Calculated properties

tetragonal Ba2Pd4GaSb3 (space group P-4m2, tetragonal) by r²SCAN => D(E_F) 0.56 per eV per atom
orthorhombic Y3Pd5 (space group Cmcm, orthorhombic) by r²SCAN => D(E_F) 0.35 per eV per atom
orthorhombic Cs2AgAu (space group Amm2, orthorhombic) by r²SCAN => D(E_F) 0.048 per eV per atom
rhombohedral SrPdCuZn (space group R3m, rhombohedral) by r²SCAN => D(E_F) 0.39 per eV per atom
cubic Ca3Cu6Zn2 (space group Im-3m, cubic) by r²SCAN => D(E_F) 0.47 per eV per atom
tetragonal Ru2PdGa3 (space group P4/mmm, tetragonal) by r²SCAN => D(E_F) 0.35 per eV per atom
tetragonal Ba2ScO4 (space group I4/mmm, tetragonal) by r²SCAN => D(E_F) 0.62 per eV per atom
hexagonal La5Mg (space group P-62m, hexagonal) by r²SCAN => D(E_F) 1.47 per eV per atom
cubic BaOsGa3 (space group Pm-3m, cubic) by r²SCAN => D(E_F) 0.37 per eV per atom
triclinic AcPa9O20 (space group P-1, triclinic) by r²SCAN => D(E_F) 0.18 per eV per atom
monoclinic WMoSi4 (space group C2/m, monoclinic) by r²SCAN => D(E_F) 0.067 per eV per atom
tetragonal YPtIn6 (space group P4/mmm, tetragonal) by r²SCAN => D(E_F) 0.22 per eV per atom